Computed values

r2SCAN+rVV10 run on Cl-covered monoclinic HfO2(-111), 9.2 Cl atoms/nm², top Hf atom (originally bonded to 4 O and 3 Cl) carrying 3 H (the surface has 3 Cl fewer), 1.31 nm² supercell (remark: includes the strain of a crowded layer) finished: Bader charge of the Hf atom = 2.50 e, total Bader charge of the ligands = -1.84 e, outward displacement of the Hf atom = -0.08 Å, length of the Hf atom's shortest bond to the surface = 1.97 Å, number of the Hf atom's remaining bonds to the surface = 4